Task: estimate the r2SCAN+rVV10 result for Y5BiSb4 (space group Immm).
Answer: electric field gradient Vzz at Bi -3.01 ×10²¹ V/m², EFG asymmetry parameter η at the Bi site 0.08, Bi quadrupolar coupling constant CQ (absolute value) 30.7 MHz and highest Bi NQR frequency 5.11 MHz

Task: estimate the r2SCAN+rVV10 result for calcium tin antimonide (CaSnSb) (space group P4/nmm).
Answer: electric field gradient Vzz at Sb 26.6 ×10²¹ V/m², EFG asymmetry parameter η at the Sb site 0.00, Sb quadrupolar coupling constant CQ (absolute value) 349 MHz and highest Sb NQR frequency 105 MHz

Q: What does r²SCAN give for LaSeS (space group I4/mmm)?
A: The electric field gradient Vzz at La is -2.01 ×10²¹ V/m², the EFG asymmetry parameter η at the La site is 0.00, the La quadrupolar coupling constant CQ (absolute value) is 10.0 MHz, the highest La NQR frequency is 2.14 MHz, the electric field gradient Vzz at Se is -23.6 ×10²¹ V/m² and the EFG asymmetry parameter η at the Se site is 0.33.

Q: What does r²SCAN give for YPd4Si2 (space group P42/mnm)?
A: The electric field gradient Vzz at Si is -0.67 ×10²¹ V/m² and the EFG asymmetry parameter η at the Si site is 0.13.

Task: estimate the r²SCAN result for intermetallic Mo5NiRh6 (space group Immm).
Answer: electric field gradient Vzz at Ni 2.27 ×10²¹ V/m², EFG asymmetry parameter η at the Ni site 0.85, Ni quadrupolar coupling constant CQ (absolute value) 8.88 MHz and highest Ni NQR frequency 4.95 MHz

Q: What does r²SCAN give for intermetallic SrMgAu2Sn (space group I-4m2)?
A: The electric field gradient Vzz at Sr is 4.51 ×10²¹ V/m², the EFG asymmetry parameter η at the Sr site is 0.00, the Sr quadrupolar coupling constant CQ (absolute value) is 33.3 MHz, the highest Sr NQR frequency is 5.55 MHz, the electric field gradient Vzz at Mg is 0.44 ×10²¹ V/m² and the EFG asymmetry parameter η at the Mg site is 0.00.

Task: estimate the r²SCAN result for Ba3PaTi2O9 (space group P-3m1).
Answer: electric field gradient Vzz at Ti -0.13 ×10²¹ V/m², EFG asymmetry parameter η at the Ti site 0.00, Ti quadrupolar coupling constant CQ (absolute value) 0.749 MHz and highest Ti NQR frequency 0.160 MHz

Task: estimate the r2SCAN+rVV10 result for strontium indium nitride (Sr3InN) (space group Pm-3m).
Answer: electric field gradient Vzz at Sr -19.6 ×10²¹ V/m², EFG asymmetry parameter η at the Sr site 0.00, Sr quadrupolar coupling constant CQ (absolute value) 145 MHz, highest Sr NQR frequency 24.1 MHz, electric field gradient Vzz at In 12.0 ×10²¹ V/m² and EFG asymmetry parameter η at the In site 0.00

Task: estimate the r²SCAN result for intermetallic La4RuPt (space group C2/c).
Answer: electric field gradient Vzz at Ru -19.6 ×10²¹ V/m², EFG asymmetry parameter η at the Ru site 0.55, Ru quadrupolar coupling constant CQ (absolute value) 218 MHz and highest Ru NQR frequency 62.2 MHz

Q: What does r2SCAN+rVV10 give for aspartic acid (space group C2/c)?
A: The electric field gradient Vzz at N is 2.58 ×10²¹ V/m², the EFG asymmetry parameter η at the N site is 0.17, the N quadrupolar coupling constant CQ (absolute value) is 1.27 MHz and the highest N NQR frequency is 1.01 MHz.

Q: What does r2SCAN+rVV10 give for C38H32Cl4Si2 (space group P-1)?
A: The electric field gradient Vzz at Si is 3.25 ×10²¹ V/m² and the EFG asymmetry parameter η at the Si site is 0.15.

Q: What does r²SCAN give for intermetallic Rh2Pt4Cu3 (space group C2/m)?
A: The electric field gradient Vzz at Rh is 2.09 ×10²¹ V/m² and the EFG asymmetry parameter η at the Rh site is 0.47.

Q: What does r2SCAN+U give for iron(III) tantalate (space group Pnc2)?
A: The electric field gradient Vzz at Fe is -2.23 ×10²¹ V/m², the EFG asymmetry parameter η at the Fe site is 0.02, the electric field gradient Vzz at Ta is 21.6 ×10²¹ V/m², the EFG asymmetry parameter η at the Ta site is 0.70, the Ta quadrupolar coupling constant CQ (absolute value) is 1654 MHz and the highest Ta NQR frequency is 336 MHz.

Q: What does r2SCAN+rVV10 give for intermetallic Ba5Bi2 (space group C2/c)?
A: The electric field gradient Vzz at Bi is 15.8 ×10²¹ V/m², the EFG asymmetry parameter η at the Bi site is 0.85, the Bi quadrupolar coupling constant CQ (absolute value) is 161 MHz and the highest Bi NQR frequency is 25.2 MHz.

Q: What does r²SCAN give for silver sulfide bromide (space group Cmcm)?
A: The electric field gradient Vzz at S is 3.56 ×10²¹ V/m², the EFG asymmetry parameter η at the S site is 0.45, the S quadrupolar coupling constant CQ (absolute value) is 5.97 MHz and the highest S NQR frequency is 3.08 MHz.

Task: estimate the r²SCAN result for intermetallic BaSn4 (space group I4/mmm).
Answer: electric field gradient Vzz at Ba -5.96 ×10²¹ V/m², EFG asymmetry parameter η at the Ba site 0.00, Ba quadrupolar coupling constant CQ (absolute value) 34.0 MHz and highest Ba NQR frequency 17.0 MHz

Task: estimate the r²SCAN result for In2SiO5 (space group Pnnm).
Answer: electric field gradient Vzz at Si 1.62 ×10²¹ V/m² and EFG asymmetry parameter η at the Si site 0.16

Q: What does r²SCAN give for MnNi9Ge2 (space group P4/mmm)?
A: The electric field gradient Vzz at Mn is 0.48 ×10²¹ V/m², the EFG asymmetry parameter η at the Mn site is 0.00, the Mn quadrupolar coupling constant CQ (absolute value) is 3.80 MHz and the highest Mn NQR frequency is 1.14 MHz.

Q: What does r2SCAN+rVV10 give for C2H3F2NO (space group P21/c)?
A: The electric field gradient Vzz at O is -13.6 ×10²¹ V/m², the EFG asymmetry parameter η at the O site is 0.51, the O quadrupolar coupling constant CQ (absolute value) is 8.41 MHz, the highest O NQR frequency is 2.41 MHz, the electric field gradient Vzz at N is -5.67 ×10²¹ V/m² and the EFG asymmetry parameter η at the N site is 0.34.

Q: What does r²SCAN give for Tl2Mg(SeO3)2 (space group R-3m)?
A: The electric field gradient Vzz at Se is -32.3 ×10²¹ V/m², the EFG asymmetry parameter η at the Se site is 0.00, the electric field gradient Vzz at O is 13.7 ×10²¹ V/m², the EFG asymmetry parameter η at the O site is 0.01, the O quadrupolar coupling constant CQ (absolute value) is 8.45 MHz and the highest O NQR frequency is 2.54 MHz.

Task: estimate the r2SCAN+rVV10 result for Cs2ReBr2Cl4 (space group I4/mmm).
Answer: electric field gradient Vzz at Cl 14.3 ×10²¹ V/m², EFG asymmetry parameter η at the Cl site 0.03, Cl quadrupolar coupling constant CQ (absolute value) 28.3 MHz and highest Cl NQR frequency 14.2 MHz

Task: estimate the r²SCAN result for NpFeCoP2 (space group I-4m2).
Answer: electric field gradient Vzz at Fe -0.59 ×10²¹ V/m², EFG asymmetry parameter η at the Fe site 0.87, electric field gradient Vzz at Co 0.16 ×10²¹ V/m², EFG asymmetry parameter η at the Co site 0.26, Co quadrupolar coupling constant CQ (absolute value) 1.62 MHz and highest Co NQR frequency 0.344 MHz

Q: What does r²SCAN give for lanthanum iridium phosphide (LaIr2P2) (space group I4/mmm)?
A: The electric field gradient Vzz at La is -2.06 ×10²¹ V/m², the EFG asymmetry parameter η at the La site is 0.00, the La quadrupolar coupling constant CQ (absolute value) is 10.3 MHz, the highest La NQR frequency is 2.20 MHz, the electric field gradient Vzz at P is -2.44 ×10²¹ V/m² and the EFG asymmetry parameter η at the P site is 0.00.

Task: estimate the r2SCAN+rVV10 result for PtPoBr2 (space group P21/m).
Answer: electric field gradient Vzz at Po -67.1 ×10²¹ V/m² and EFG asymmetry parameter η at the Po site 0.05